DFT results

Crystal & Space group & Case & Functional & Remark & Result \\
\hline
Al3BSb3As & Amm2 & - & SevenNet-0 (machine-learned potential) & - & shear modulus (Hill average) 22.22 GPa; Young's modulus (Hill average) 59.79 GPa; highest zone-centre vibration of the computed cell 518.2 cm⁻¹; energy of mixing from Al3BSb4 and Al3BAs4 in the Amm2 structure -45.24 meV/atom; Poisson's ratio (Hill average) 0.345; Vickers hardness (empirical estimate) 3.355 GPa \\
ZnScInSSe3 & P1 & - & r2SCAN meta-GGA & - & lattice constant a 5.716 Å; lattice constant b 5.794 Å; lattice constant c 6.991 Å; density 4.341 g/cm³; mean distance to the nearest neighbour 2.437 Å \\
Mg2HgO3 & P42/mmc & - & DFT (PBEsol) & - & formation energy -1.7 eV per atom \\
Sc3Se2S2 & C2/m & (001) in-plane biaxial strain of +2% & r2SCAN meta-GGA & - & volume 22 Å³ per atom \\
SrBi2HfO6 & R3 & external pressure of 9 GPa & DFT (PBEsol) & - & lowest optical phonon at the zone centre (negative if imaginary) 100.4 cm⁻¹ \\
Ti5Mo3 & Pmm2 & - & PET-OMat-S (machine-learned potential) & - & bulk modulus 135 GPa \\
GeCu2O4 & C2/c & - & DFT (PBEsol) & without LO-TO splitting & highest zone-center phonon 728 cm⁻¹ \\
TiHf3 & P4/mmm & - & DFT (PBEsol) & - & formation energy 0.1 eV per atom \\